Formula  Symmetry  Case  Functional  Remark  Formation energy [eV]
niobium molybdenum nitride NbMoN2  No. 187  neutral Nb-site vacancy (VNb), supercell size: 36 atoms, reference: pure elements  WC  doubtful: it includes the strain energy of another functional's geometry  1.5
As1 B6 P2 Sb3  No. 156  neutral P antisite on the As site (PAs), supercell size: 48 atoms, reference: pure elements  r2SCAN+rVV10  -  -0.5
Nb-Pt compound NbPt  No. 123  neutral Pt-site vacancy (VPt), in the niobium-rich limit, using a cell of 32 atoms  HSE06  doubtful: it includes the strain energy of another functional's geometry  2.6
Hf-Ni-Al compound HfNiAl5  No. 123  neutral interstitial H (H_i), supercell size: 28 atoms, reference: pure elements  WC  doubtful: it includes the strain energy of another functional's geometry  0.1
strontium tin selenide SrSn2Se3  No. 164  neutral Se-site vacancy (VSe) (next to 6 Sn), supercell size: 24 atoms, reference: pure elements  HSE06  doubtful: it includes the strain energy of another functional's geometry  2.1
Pt6CuIn  P4/mmm  neutral Pt-on-In antisite, 32-atom cell, from the pure elements  OFR2  doubtful: it includes the strain energy of another functional's geometry  1.4
InAl3N4  Amm2  neutral Al vacancy (site 2 of 2), 32-atom cell, from the pure elements  PBEsol  -  8.9
hafnium zirconium germanide HfZrGe2  No. 166  neutral Hf antisite on the Zr site (HfZr), supercell size: 28 atoms, reference: pure elements  PET-OMat-S (machine-learned potential)  -  0.3
NdTl3  Pm-3m  neutral Nd vacancy, 32-atom cell, Nd-rich  MACE-MPA-0 (machine-learned potential)  -  2.4
Ag-Cu-In compound AgCu4In  No. 216  neutral In-site vacancy (VIn), supercell size: 24 atoms, reference: pure elements  LDA  doubtful: it includes the strain energy of another functional's geometry  2.2
Ca-Mg-Rh compound CaMg2Rh  No. 62  neutral Rh-site vacancy (VRh), supercell size: 32 atoms, reference: pure elements  r2SCAN  -  1.7
Y2HfZrN4  P2/m  neutral Hf vacancy, 64-atom cell, from the pure elements  SevenNet-l3i5 (machine-learned potential)  -  3.7
La2Pd3AuAs4  P-4m2  neutral As vacancy (site 3 of 3), 30-atom cell, from the pure elements  PBEsol  -  2.0
Sr-Pd-Ag compound Sr2PdAg  No. 11  neutral Ag-site vacancy (VAg), supercell size: 32 atoms, reference: pure elements  PBEsol  -  0.6
Hf-Zr-Ni compound HfZrNi4  No. 216  neutral Zr-site vacancy (VZr), supercell size: 24 atoms, reference: pure elements  PET-OMat-S (machine-learned potential)  -  0.8
strontium orthogermanate (Sr2GeO4)  No. 139  neutral O-site vacancy (VO) (next to 2 Ge), supercell size: 35 atoms, reference: pure elements  r2SCAN+D3(BJ)-ATM  -  5.2